W in Im$\bar{3}$m, unsupported (110) film with a thickness of 1.35 nm, made, 6 ML thick; PBEsol on rescaled r2SCAN geometries; density of states at the Fermi level: 0.598 states/(eV atom)